According to PBEsol+DMFT, gallium replacing tin (Ga_Sn) in CrRu2Sn [R-3m] (sublattice concentration 1/8) has a largest paramagnetic-state d-shell local moment at long times of 2.715 μB and a largest instantaneous d-shell magnetic moment of 3.102 μB.
According to DFT (r2SCAN), a neutral phosphorus vacancy (V_P) (site 3 of 4) in AlGa2NP2 [Cm] (relative to the pure elements, supercell of 36 atoms) (remark: doubtful: it includes the strain energy of another functional's geometry) has an E_form of 1.43 eV.
At the PET-OMat-S (machine-learned potential) level, Al2CoPdPt5 [Fmm2] shows a bulk modulus B_0 of 192 GPa.
According to BEEF-vdW, Mg2O4V [Fd-3m] (remark: doubtful: it includes the strain energy of another functional's geometry) has an E_f of -2.63 eV atom⁻¹.
At the hybrid DFT (HSE06) level, a neutral Cr vacancy in a sheet of Cr2PdTe6 (36-atom cell) (remark: doubtful: the moment doesn't fit the electron count, so bands are partly filled on this k-mesh) shows a calculated ε(lowest unoccupied) − ε(highest occupied) of 0.000 eV, a cell spin magnetic moment of 19.71 μB and a largest local magnetic moment (spin contribution) of 3.327 μB.
According to CAM-B3LYP, CdHg6SeTe6 [Imm2] has a calculated band gap of 2.00 eV.
At the DSH level, neutral antimony on the phosphorus site (Sb_P) in Al3AsPSb [C2221] (simulation box of 24 atoms) shows a calculated largest energy gap near the Fermi level of 1.609 eV and a calculated ε(lowest unoccupied) − ε(highest occupied) of 1.609 eV.
At the hybrid DFT (HSE06) level, IrNbSr [P4/nmm] shows an average DOS within approximately ±0.4 eV of the Fermi level of 0.611 states/eV per atom.
According to DFT (r2SCAN), ordered Mn3Si0.5Ge0.5 [P4/mmm] (remark: doubtful: the cells may be in different spin or electronic states, so their differences needn't come from the stated change) has a magnetization M of 1.78 μ_B/atom.
At the r2SCAN+D3(BJ) level, tin replacing arsenic (Sn_As) in AsNaRb2 [P63/mmc] (sublattice concentration 1/8) shows an energy of substitution of 1.69 eV.
According to DFT (PBEsol), neutral phosphorus on the indium site (P_In) (next to 1 P and 4 Sb) in ordered InP0.5Sb0.5 [P-1] (relative to the pure elements, supercell of 36 atoms) has an E_form of 0.40 eV.
According to WC, a (101)-oriented surface of ordered Mg0.2Zn0.8Pt [P4/mmm] (8.5 Å thick) has a calculated band gap of 0.00 eV.
According to DFT (r2SCAN), AgAuLa4Si4 [Cm] has an average DOS within approximately ±0.4 eV of the Fermi level of 0.630 states/eV per atom and a mixing enthalpy with respect to C2/m La2AgSi2 and C2/m La2AuSi2 of 1.935 meV per atom.
At the hybrid DFT (HSE06) level, a (101)-oriented surface of GaNiZr4 [P4/mcc] (6.1 Å thick) shows a WF of 3.59 eV.
At the PET-OMat-S (machine-learned potential) level, MnMoNiPt [Pmmm] shows a volume per atom of 13.4 A^3/atom.
At the hybrid DFT (HSE06) level, Ge2PtZr2 [P4/mbm] shows an average DOS within approximately ±0.2 eV of the Fermi level of 0.396 states/eV per atom.
According to PET-OMat-S (machine-learned potential), AgAlSSe [Cc] has a Debye temperature (elastic) of 240.3 K.
According to optB86b-vdW, Pb7GaSn [P312] has an average DOS within approximately ±0.4 eV of the Fermi level of 0.443 states/eV per atom.
At the DFT (r2SCAN) level, a (100)-oriented surface of AgPS4Zn [I-4] (5.7 Å thick) shows a VBM depth below vacuum of 6.31 eV.
According to rVV10, a 2D sheet of ordered MoS1.5Se0.5 [Pmc21] (4 monolayers) (remark: doubtful) has a CBM depth below vacuum of 5.73 eV.
According to hybrid DFT (HSE06), the (001) surface of SrIn2I4 [C2/m] (16.4 Å film) has a mean NN distance of 3.276 angstrom, a vertical distance between the film's topmost and bottommost nuclei of 14.42 angstrom and a minimum interatomic distance of 3.248 angstrom.
At the DFT (r2SCAN) level, selenium replacing sulfur (Se_S) (next to 2 Cr, 1 Ga and 1 Ti) in Cr2GaS8Ti2 [Imm2] (sublattice concentration 1/16) shows an a-axis lattice constant of 7.056 angstrom, a b-axis lattice constant of 7.113 angstrom, a c-axis lattice parameter of 9.911 angstrom, an avg. dopant–NN distance (4 neighbors) of 2.545 angstrom and a per-atom volume change ΔV/V_0 of 1.360 %.
According to TASK, a (11-20)-oriented surface of ordered Na0.5Li0.5BeAs [P-3m1] (3.8 Å thick) has a VBM depth below vacuum of 4.01 eV.
At the DFT (PBEsol) level, zinc replacing silver (Zn_Ag) in Ag2Ba5Sn [Fmmm] (sublattice concentration 1/8) shows an energy of substitution of 0.25 eV.
At the DFT (PBEsol) level, Ca2LaO6Ru [R-3] shows a strong-absorption onset (α = 10 μm⁻¹) of 1.862 eV, a reflectance at 589 nm of 29.74 %, an index of refraction n for 589 nm light of 3.134, an imaginary refractive index (589 nm) of 0.867, an index of refraction n for 193 nm light of 2.318 and an imaginary refractive index (193 nm) of 1.345.
According to r2SCAN+SOC, antimony replacing silicon (Sb_Si) (site 3 of 5) in CSi5 [P2/m] (sublattice concentration 1/20) has an energy of substitution of 0.95 eV.
At the DFT (r2SCAN) level, Pb substituting for Ag in LiAgGa2S4 [I-4] (1 in 4) shows an a-axis lattice constant of 5.796 angstrom, a c-axis lattice parameter of 10.32 angstrom, an avg. dopant–NN distance (4 neighbors) of 2.801 angstrom and a per-atom volume change ΔV/V_0 of 4.513 %.
According to DFT (r2SCAN), NbPd2 [I4/mmm] has an average DOS within approximately ±0.2 eV of the Fermi level of 0.619 states/eV per atom and a mean Fermi velocity ⟨v_F⟩ of 3.648 10⁵ m/s.
At the hybrid DFT (HSE06) level, a (001)-oriented surface of GeS2Sc3 [Immm] (5.6 Å thick) shows a WF of 2.64 eV.
According to PET-OMat-S (machine-learned potential), Sn3Ge3Se3STe2 [Cm] has an E_f of -0.27 eV atom⁻¹.
According to DFT (PBEsol), Ba2CaO6Ta [C2/m] (remark: without LO-TO splitting) has a highest phonon wavenumber at q = 0 (without LO–TO splitting) of 755 1/cm.
At the r2SCAN+rVV10 level, the (101) surface of VRh [P4/mmm] (8.7 Å film) (remark: doubtful: it includes the strain energy of another functional's geometry) shows a specific surface energy of 2.81 J/m².